Computed values

## LaMnZn2 (P4/mmm, #123)
PBEsol results
cell volume per atom: 18 Å3/atom